Simulation summary

TaVC2(11-20) surface (space group R-3m, rhombohedral), 7.7 Å film by BLYP → average DOS within approximately ±0.2 eV of the Fermi level 0.638 states/eV per atom
eta2-AlCu(100) surface, 13.9 Å film by GGA-PBE → average DOS within approximately ±0.2 eV of the Fermi level 0.277 states/eV per atom
ε-Ag3Sn(100) surface (space group Pmmn, orthorhombic), 4.9 Å film by RPBE → average DOS within approximately ±0.2 eV of the Fermi level 0.537 states/eV per atom
TiAl, (110) film, about 10 Å thick ({100} on the underlying cubic axes), with Co for the outermost Al by GGA-PBE → average DOS within approximately ±0.2 eV of the Fermi level 1.253 states/eV per atom, spin polarisation in the vicinity of the Fermi level 9.16 %, largest local magnetic moment (spin contribution) 0.638 μ_B
YCI (space group C2/m, monoclinic), ultrathin sheet, 2 layers by GGA-PBEsol → average DOS within approximately ±0.2 eV of the Fermi level 0.275 states/eV per atom
Ta2NbGe3Si3(001) surface (space group C2, monoclinic), 6.7 Å film by GGA-PBE → average DOS within approximately ±0.2 eV of the Fermi level 0.760 states/eV per atom
La3ScGe3(11-20) surface (space group P-6m2, hexagonal), 11.7 Å film by vdW-DF2 → average DOS within approximately ±0.2 eV of the Fermi level 0.679 states/eV per atom
1T-TiSe2 (space group P-3m1), sheet, 3 layers by DFT-LDA → average DOS within approximately ±0.2 eV of the Fermi level 0.294 states/eV per atom
TaGe2 (space group P6222), (0001) surface, 9.1 Å film by GGA-PBE → average DOS within approximately ±0.2 eV of the Fermi level 0.642 states/eV per atom
PdNi (space group C2/m, monoclinic) by GGA-PBE → average DOS within approximately ±0.2 eV of the Fermi level 1.568 states/eV per atom, average band velocity magnitude at EF 2.290 10⁵ m/s, spin polarisation in the vicinity of the Fermi level -79.69 %, largest local magnetic moment (spin contribution) 0.863 μ_B
Rh2SiGe (space group Pmc2_1, orthorhombic) by GGA-PBE → average DOS within approximately ±0.2 eV of the Fermi level 0.349 states/eV per atom
PdNiGeSi (space group Pmm2), (110) surface, 4.6 Å film by r²SCAN → average DOS within approximately ±0.2 eV of the Fermi level 0.272 states/eV per atom